Zr3Rh2Ga4 [P-6, #174], under 8 GPa by DFT-r2SCAN -> average DOS within approximately ±0.2 eV of the Fermi level 0.317 states/eV per atom
Ge4SeTe3 [Cm, #8] by evGW0@PBEsol -> calculated energy gap 0.5 eV
SrMnZnP [P4/nmm, #129] by AM05 -> net spin moment 0.3 μB per atom
Na3VTe4 [P-43m, #215] by DFT-PBEsol (remark: without LO-TO splitting) -> highest phonon wavenumber at q = 0 (without LO–TO splitting) 308 cm-1